Calculated properties

crystal	symmetry	functional	elastic Debye temperature [K]
MgZr₂Ti	#123	GGA-PBEsol	327.4